Within r2SCAN, the L10 CoNi (110) surface in P4/mmm (film thickness 6.9 Å) is found to have a density of electronic states g(E) within roughly 0.2 eV on either side of the Fermi level of 0.922 states/eV per atom, a spin polarization near the Fermi level of -72.39 % and a largest atomic spin magnetic moment of 2.075 Bohr magnetons.